crystal & system & theory & remark & ⁶⁷Zn NQCC (C_Q) [MHz] \\
\hline
InGaZnO₄ quenched into the amorphous state at 3 K ps⁻¹ & Zn atom (bonded to 4 O at 1.90 to 2.12 Å), melt-quench model no. 7, without defects & r²SCAN with semicore states & such values missed their lab check; a learned potential made the glass & 24.3 \\